Within optB88-vdW//rev-vdW-DF2, cyclo[C(CC)CCCHCH] adsorbed on Al/Ru-terminated RuAl(110) (remark: the same calculation in rev-vdW-DF2 missed its lab check) is found to have a formation energy relative to CH4(g) and H2(g) of 8.95 eV.

Within r²SCAN, an H interstitial near where Al2O3 meets the (110) face of In0.5Ga0.5As (0.3 Å into the amorphous Al2O3 from interface 2, the lower (110) face of In0.5Ga0.5As against Al2O3, bonded to 1 As at charge +1, bonded to 1 As at charge -1, Fermi level at the VBM of In0.5Ga0.5As, against H2 molecules) (remark: one site in one model; not checked against measurements) is found to have a formation energy of the +1 charge state of -0.20 eV and a formation energy of the 0 charge state of 0.19 eV.

Within HISS, substitutional C on the Si site near the interface of SiO2 on the polar faces of 4H-SiC, model 3 (3.8 Å into the 4H-SiC from interface 2, the C face, (000-1), of 4H-SiC against SiO2, at a site bonded to 4 C, Fermi level at the VBM of 4H-SiC, against graphite and Si) (remark: one site in one model; not checked against measurements) is found to have a formation energy of the 0 charge state of 4.29 eV.

In on Hf's site near the interface of amorphous HfO2 on amorphous InGaZnO4 (5.7 Å into the amorphous HfO2 from interface 1, at a site bonded to 7 O, Fermi level at the VBM of amorphous InGaZnO4, against tetragonal In and hcp Hf) was studied in HSE (remark: one site in one model; a hybrid's energy for a metal is a doubtful reference; not checked against measurements), where its formation energy of the 0 charge state equals 7.82 eV and its formation energy of the -1 charge state equals 8.95 eV.

CH2CH2I on Cl-precovered Ru(0001) (5.9 Cl/nm²) (1.02 nm² cell) was studied in rev-vdW-DF2 (remark: this method missed its lab check on clean surfaces), where its formation energy taking CH4(g), HI(g) and H2(g) as reference states equals 1.05 eV.

Rh(cod)Cp adsorbed on Rh(211) precovered with 11.2 H per nm² (1.78 nm² cell, cod: 1,5-cyclooctadiene) was studied in RPBE//rev-vdW-DF2 (remark: the same calculation in rev-vdW-DF2 missed its lab check on clean surfaces), where its formation energy (against Rh(cod)Cp(g)) equals 0.47 eV and its adsorption energy difference from the bare surface (positive if weaker) equals 0.29 eV.

interstitial H near the interface of HfSiO4 on Si(001) (0.2 Å into the amorphous HfSiO4 from interface 1, the upper (001) face of Si against HfSiO4, bonded to 1 Si at charge +1, bonded to 1 Si at charge -1, Fermi level at the VBM of Si, against H2 molecules) was studied in r²SCAN (remark: one site in one model; not converged with the cell's size; not checked against measurements), where its formation energy of the +1 charge state equals -0.60 eV.

a SiI2CH3 surface species on C54-TiSi2(131) with Si and Ti in the outermost layer (axis lengths a < b < c) was studied in RPBE//rev-vdW-DF2 (remark: the same calculation in rev-vdW-DF2 missed its lab check; some starts fell apart, so it may be short-lived), where its formation energy referenced to gas-phase CH4, SiH4, HI and H2 equals -2.26 eV.

CH2OH on CO/Ir(111) at a precoverage of 3.9 CO/nm² (1.03 nm² cell) was studied in rev-vdW-DF2 (remark: this method missed its lab check on clean surfaces), where its formation energy taking CH4(g), H2O(g) and H2(g) as reference states equals 0.92 eV and its adsorption energy difference from the bare surface (positive if weaker) equals 0.17 eV.

Within HISS, interstitial oxygen near the interface between amorphous Al2O3 and the underlying amorphous InGa3Zn2O8 (6.9 Å into the amorphous InGa3Zn2O8 from interface 2, bonded to 2 O at charge +2, bonded to 1 Ga + 2 In at charge -2, Fermi level at the VBM of amorphous InGa3Zn2O8, against O2 molecules) (remark: one site in one model; includes a wider rearrangement of the stack; the defect moves or rebonds away from this site; not converged with the cell's size; its depth differs with its charge; not checked against measurements) is found to have a formation energy of the -1 charge state of 3.81 eV.

Within r²SCAN, V_Al^{×} in PtAl2 (Fm-3m) (remark: not checked against measurements) is found to have a formation energy relative to bulk Al of 2.47 eV.

SiHCl2 adsorbed on Si-terminated IrSi(011) (axes b < a < c) precovered with 2.5 CH2CHCH2 per nm² (1.57 nm² cell) was studied in rev-vdW-DF2 (remark: this method missed its lab check on clean surfaces), where its formation energy taking HCl(g), SiH4(g) and H2(g) as reference states equals -2.84 eV.

interstitial O near the interface of amorphous ZrO2 on amorphous Al2O3 (5.3 Å into the amorphous ZrO2 from interface 1, bonded to 3 Zr at charge +2, bonded to 3 Zr at charge -2, Fermi level at the VBM of amorphous ZrO2, against O2 molecules) was studied in HISS (remark: one site in one model; its depth differs with its charge; not checked against measurements), where its formation energy of the +1 charge state equals -0.73 eV and its formation energy of the -1 charge state equals 3.41 eV.

SiH3SiH2SiH2 adsorbed on Co/Si-terminated CoSi2(110) was studied in rev-vdW-DF2 (remark: this method missed its lab check; a bond is so stretched that an adsorbate may be little more than its pieces; some starts fell apart, so it may be short-lived), where its formation energy relative to SiH4(g) and H2(g) equals -2.00 eV.

interstitial oxygen near the interface between amorphous La2O3 and the underlying amorphous SiO2 (1.8 Å into the amorphous La2O3 from interface 1, bonded to 4 La at charge +2, bonded to 4 La at charge -2, Fermi level at the VBM of amorphous La2O3, against O2 molecules) was studied in HSE (remark: one site in one model; the defect moves or rebonds away from this site; not converged with the cell's size; not checked against measurements), where its formation energy of the +1 charge state equals -1.23 eV and its formation energy of the 0 charge state equals -0.40 eV.

oxygen vacancy in amorphous InGaZnO4 (mean over 8 sites with 2 Ga + 1 Zn around the O site, Fermi level at the conduction band minimum, against ½O2) was studied in HSE (remark: a learned potential made the glass; not checked against measurements), where its energy required to form the defect in charge state +2 equals 2.96 eV.

a CH3N(CH2)CHC(CH2)O surface species on NiSi(010) with Ni and Si in the outermost layer (axis lengths b < a < c) was studied in optB88-vdW//rev-vdW-DF2 (remark: the same calculation in rev-vdW-DF2 missed its lab check), where its formation energy referenced to gas-phase CH4, H2O, NH3 and H2 equals 3.34 eV.

Within HISS, oxygen vacancy (V_O) in the vicinity of the HfO2/GaAs(110) interface (0.8 Å into the amorphous HfO2 from interface 1, the upper (110) face of GaAs against HfO2, at a site bonded to 1 Ga + 2 Hf, Fermi level at the VBM of GaAs, against O2 molecules) (remark: one site in one model; a lower structure may be missing; not checked against measurements) is found to have a formation energy of the +2 charge state of 5.53 eV.

interstitial H near the interface of orthorhombic HfO2(100) on amorphous SiO2 (4.0 Å into the orthorhombic HfO2 from interface 2, bonded to 1 O at charge +1, bonded to 3 Hf at charge -2, Fermi level at the VBM of orthorhombic HfO2, against H2 molecules) was studied in HSE (remark: one site in one model; the H stays a proton, with its electrons on the stack's own atoms; not checked against measurements), where its formation energy of the 0 charge state equals 2.50 eV.

Within rev-vdW-DF2, SiH3SiH2SiH2 on silicon-terminated tetragonal MoSi2(112) with a pre-existing C6H6 coverage of 1.8 per nm² (1.65 nm² cell) (remark: this method missed its lab check on clean surfaces; an adsorbed state may be short-lived) is found to have a formation energy relative to SiH4(g) and H2(g) of -0.84 eV.

Within r2SCAN+rVV10//rev-vdW-DF2, Mo(cyclo[CCHCHCHCHCH]) adsorbed on Si-terminated Mo3Si(110) precovered with 17.7 Si per nm² (1.35 nm² cell) (remark: the same calculation in rev-vdW-DF2 missed its lab check on clean surfaces; the surface itself rearranges; the layer rearranges into a lower form than its reference; the search may have missed a lower arrangement of the layer) is found to have a formation energy (reference species: Mo(s), CH4(g), H2(g)) of 6.18 eV and an adsorption energy difference from the bare surface (positive if weaker) of -0.48 eV.

interstitial N2 in amorphous Ga-Zn-O (Ga:Zn = 1:1) (at a site beside a void where it rests at charge 0 as an N2 molecule, with N bonded to Zn at 2.33 Å, and N bonded to no metal, Fermi level at the conduction band minimum, against N2 gas) was studied in r²SCAN (remark: a learned potential made the glass; not checked against measurements; without dispersion; one site in one model), where its energy required to form the defect in charge state 0 equals 0.77 eV.

Within r²SCAN, a single O vacancy near where Al2O3 meets the In-terminated (001) face of InP (5.8 Å into the amorphous Al2O3 from interface 2, the lower cation-terminated (001) face of InP against Al2O3, at a site bonded to 3 Al, Fermi level at the VBM of InP, against O2 molecules) (remark: one site in one model; not checked against measurements) is found to have a formation energy of the +1 charge state of 5.64 eV and a formation energy of the 0 charge state of 6.58 eV.

oxygen vacancy (V_O) close to the interface between amorphous La2O3 and amorphous HfO2 (1.2 Å into the amorphous La2O3 from interface 1, at a site bonded to 1 Hf + 3 La, Fermi level at the VBM of amorphous La2O3, against O2 molecules) was studied in r²SCAN (remark: one site in one model; not checked against measurements), where its formation energy of the +1 charge state equals 3.83 eV, its formation energy of the 0 charge state equals 6.82 eV, its formation energy of the -1 charge state equals 10.42 eV and its formation energy of the -2 charge state equals 14.27 eV.

Te on Si's site near the interface of pseudomorphic Si0.75Ge0.25 on Si(001) (2.1 Å into the Si0.75Ge0.25 from interface 1, at a site bonded to 4 Si, Fermi level at the VBM of Si0.75Ge0.25, against trigonal Te and Si) was studied in r²SCAN (remark: one site in one model; includes a wider rearrangement of the stack; not checked against measurements), where its formation energy of the +2 charge state equals 1.54 eV, its formation energy of the +1 charge state equals 1.75 eV and its formation energy of the 0 charge state equals 2.19 eV.

Ni(CH3C(O)CHC(CH2)O)/Ni2Al3(10-11) (Al-terminated) was studied in r2SCAN+rVV10//rev-vdW-DF2 (remark: the same calculation in rev-vdW-DF2 missed its lab check), where its formation energy relative to Ni(s), CH4(g), H2O(g) and H2(g) equals 3.11 eV.

Within r²SCAN, the H interstitial near the SiO2/Si(001) interface (model 2) (1.1 Å into the Si from interface 1, bonded to 2 Si at charge +1, bonded to 1 Si at charge -1, Fermi level at the VBM of Si, against H2 molecules) (remark: one site in one model; includes a wider rearrangement of the stack; not checked against measurements) is found to have a formation energy of the +1 charge state of 0.24 eV and a formation energy of the 0 charge state of 0.80 eV.

atomic Al adsorbed on Al/Rh-terminated RhAl(110) precovered with 5.9 Al(CH3) per nm² (1.01 nm² cell) was studied in r2SCAN+rVV10//rev-vdW-DF2 (remark: the same calculation in rev-vdW-DF2 missed its lab check on clean surfaces), where its formation energy, Al(s) reference equals 0.51 eV and its adsorption energy difference from the bare surface (positive if weaker) equals 1.07 eV.

Within RPBE//rev-vdW-DF2, SiH3SiH2 on Ru/Si-terminated RuSi(110) (CsCl type) with 8.2 Si/nm² precoverage (0.97 nm² cell) (remark: the same calculation in rev-vdW-DF2 missed its lab check on clean surfaces; the surface itself rearranges; an adsorbed state may be short-lived) is found to have a formation energy relative to SiH4(g) and H2(g) of -0.13 eV.

the F dopant at the O site of amorphous Ga-Zn-O with cation ratio Ga:Zn = 5:1 (at an O site originally bonded to Ga at 1.85 Å, Ga at 1.85 Å, Ga at 1.89 Å, Fermi level at the conduction band minimum, against ½F2 and ½O2) was studied in HSE06 (relaxed in HSE06) (remark: a learned potential made the glass; not checked against measurements; one site in one model; it settled at another place or with other bonds), where its energy required to form the defect in charge state +1 equals 0.58 eV.

AlH(acac) adsorbed on Al/Cu-terminated θ-CuAl2(101) (acac: acetylacetonate) was studied in rev-vdW-DF2 (remark: this method missed its lab check), where its formation energy relative to Al(s), CH4(g), H2O(g) and H2(g) equals 2.64 eV.

Sn in place of Ga near the interface of amorphous SiO2 atop amorphous InGaZnO4 in model 2 (6.3 Å into the amorphous InGaZnO4 from interface 1, at a site bonded to 4 O, Fermi level at the VBM of amorphous InGaZnO4, against grey Sn and α-Ga) was studied in r²SCAN (remark: one site in one model; not checked against measurements), where its formation energy of the +1 charge state equals -0.11 eV.